| formula | symmetry | case | method | remark | result |
|---|---|---|---|---|---|
| the aqueous cleavage of the Si-Br bond of Si(SiH3)3-Br (a cluster model of silicon after a halogen's etch) by F⁻ | - | 4 further explicit waters, etchant at 1 mol/L, associative path | ωB97M-V/SMD//B3LYP-D4 | this method missed its lab check; no saddle was found, so a constrained structure stands in for it | electronic energy of the first transition state relative to the separated reactants (Si-F forms) -32.5 kJ/mol; electronic energy of the second transition state relative to the separated reactants (Si-Br breaks) -108.0 kJ/mol |
| SiHOCH(CH3)2* → SiOCH(CH3)2* + H* on Si/Ti-terminated Ti5Si3(0001) | - | - | RPBE//rev-vdW-DF2 | not checked against measurements; the program warned about an electronic state | reaction energy (each species adsorbed separately) -0.52 eV |
| amorphous multicomponent oxide with In, Ga and Zn cations in a mole ratio of 3:2:1 | - | In atom (neighbours O at 2.11, 2.19, 2.19, 2.19 and 2.25 Å; H at 1.89 Å; nearest metal Ga at 3.07 Å; 1.89 Å from the defect) at an O vacancy holding one H (charge -1; as H on metal; the missing O was bonded to 2 In and 1 Ga; nearest metals In at 1.9 Å, In at 2.1 Å, Ga at 2.4 Å, Ga at 3.3 Å and Ga at 3.4 Å) | LAK on r2SCAN geometries | such values missed their lab check, which had only other elements; a learned potential made the glass; it may ionize in a larger cell; metals trap two of the electrons, and in HSE06 such forms are almost never as stable as charge +1 | quadrupole coupling C_Q of ¹¹⁵In 149 MHz; field-gradient asymmetry η 0.56 |
| a single Ir adatom on Pt(111) under 1.5% of biaxial compression | - | - | GGA-PBEsol | not checked against measurements | hopping diffusion barrier in the easiest direction 0.283 eV |
| H at an interstitial site in amorphous In-W oxide (In:W = 14:1 at. ratio) | - | sample-averaged | HSE06 (relaxed in HSE06) + transition-state theory with r2SCAN prefactors | a learned potential made the glass; the activation energy is too high, to judge by measurements on In-Ga-Zn oxides | activation energy of the defect's diffusivity (charge +1, 100 to 400 °C) 1.22 eV |
| BiSbTe3 | P2/m | interstitial Ru, an ordered alloy | DD-RSH-CAM | an unsure finite-size correction; a lower state may be missing; spin-orbit coupling matters here, and is left out; a less sure level; less sure for a partly filled d or f shell; a charge may not be stable; this method missed its lab check | transition level above valence band (+2/+1) 0.21 eV; transition level below conduction band (+2/+1) 0.26 eV; transition level above valence band (+1/0) 0.22 eV; transition level below conduction band (+1/0) 0.25 eV |
| non-crystalline InGaZnO4 | - | In atom (neighbours O at 2.05, 2.12, 2.14, 2.28 and 2.36 Å; H at 1.99 Å; nearest metal Zn at 2.94 Å; 1.99 Å from the defect) at an O vacancy holding one H (charge 0; as H on metal; the missing O was bonded to 3 In and 1 Zn; nearest metals Zn at 1.8 Å, In at 2.2 Å, In at 2.4 Å, In at 2.4 Å and Ga at 3.7 Å) | r2SCAN meta-GGA | not checked against measurements; a learned potential made the glass; it may ionize in a larger cell; this method's Ga and In couplings were 30 to 70% too small in two measured radicals; the isotropic part lacks core polarization; this form is never the stable one in HSE06 | isotropic ¹¹⁵In hyperfine coupling 579 MHz; principal ¹¹⁵In hyperfine value (smallest in size) 558 MHz; principal ¹¹⁵In hyperfine value (middle in size) 558 MHz; principal ¹¹⁵In hyperfine value (largest in size) 620 MHz |
| pristine (10-10) face of AlN | - | ordered monolayer of the carboxylic acid C7HF5O2 (R-COOH → RCOO* + H*, R = pentafluorophenyl, H* on a surface anion) | rev-vdW-DF2 | not checked against measurements; a small difference, which magnifies errors | reaction energy per added molecule (on going from 2.59 to 3.24 per nm², negative if favourable) -5.3 eV; reaction energy per added molecule (on going from 3.24 to 4.32 per nm², negative if favourable) -2.7 eV |
| unpassivated Pd(111) surface | - | reaction H2O → OH* + H* (dissociative adsorption), surface cell area 1.05 nm² | rev-vdW-DF2//r2SCAN+rVV10 | r2SCAN+rVV10 missed its lab check on barriers; its electronic state is in doubt | activation barrier (from the adsorbed state) 1.08 eV; transition-state energy (relative to the separated reactants) 0.69 eV; reverse barrier 0.68 eV |
| V_O near the amorphous-Al2O3/SnO(001) interface | - | 1.5 Å from interface 2 in a-Al2O3, coordinated by 3 Al | HSE06+D3(BJ) | one site in one model; one charge is only metastable; a lower structure may be missing; this method missed its lab check; includes rebonding | mass-weighted displacement ΔQ between the charge states (+2/0) 8.1 amu^½ Å |
| germanium | - | (Sn_Ge–S_Ge) defect complex, total magnetic moment 0 μB for q = +2 and 1 μB for q = +1 | r2SCAN meta-GGA | depends on the cell's size; such energies were too low in their lab check | vertical emission energy if radiative (electron capture at charge +2) 0.35 eV; vertical photoionization energy (electron release from charge +1) 0.40 eV; vertical photoionization energy (hole release from charge +2) 0.10 eV |
| an extra Ga atom in amorphous SiO2 of low density | - | charge 0, mean over cells' lowest sites | HSE06 on r2SCAN geometries | not checked against measurements; the glass is a bond-switching model | solution energy (against a free Ga atom) -0.11 eV |
| β-Si3N4(0001) with 6.0 NH2 and 6.0 NH per nm² | - | band of the rock of NH2 bonded to Si (mixed with the motion of the slab's own bonds; Si-N stretch of NH2 bonded to Si; the higher in wavenumber of 2 such; 5 modes per cell) at the reacting site before the step N-MoF5* + N2H4 → N-MoF4(NHNH2)* + HF (earlier: MoF6 binds at N-H and loses F as HF; one surface proton had also moved), 1.5 nm² cell | r2SCAN+rVV10 | - | share of the named motion in the band 68 % |
| near-interface Si dangling bond with three Si back-bonds at Al2O3/Si(001) | - | 0.5 Å into the Si from interface 2, the lower (001) face of Si against Al2O3, total charge +1, reaction: Si-H → bare Si + H in a nearby bond | HSE06 hybrid DFT | one path at one site in one model; this method missed its lab check | energy of the transition state relative to the neutral passivated site alone and a hole at the valence edge of Si 2.29 eV; energy of the final state relative to the neutral passivated site alone and a hole at the valence edge of Si 1.59 eV |
| amorphous In-Ga-Zn oxide (In:Ga:Zn = 3:1:1) | - | O atom (neighbours Zn at 2.05 Å (which has 4 O), Zn at 2.08 Å (4 O), In at 2.10 Å (5 O), In at 2.16 Å (4 O); 2.46 Å from the defect) at an O vacancy (charge +2; the missing O was bonded to 3 In and 1 Zn; nearest metals In at 2.5 Å, In at 2.6 Å, Zn at 2.7 Å, In at 2.9 Å and In at 3.4 Å) | r2SCAN meta-GGA | such values missed their lab check; a learned potential made the glass | quadrupole coupling C_Q of ¹⁷O 2.65 MHz; field-gradient asymmetry η 0.48 |
| carbon | Fd-3m | Na_C defect, charge 0, spin 3/2, about Td symmetry, nucleus: C with 3 C at 1.48 Å and 1 Na at 1.90 Å, with the most spin, mean of 4 alike | HSE06 hybrid DFT | - | isotropic ¹³C hyperfine coupling a 28.5 MHz; axial ¹³C hyperfine coupling b (A∥ = a + 2b) 21.8 MHz; net spin on the atom (in its Voronoi cell) 0.524 electrons; net s spin on the atom (in its PAW sphere) 0.023 electrons; net p spin on the atom (in its PAW sphere) 0.351 electrons |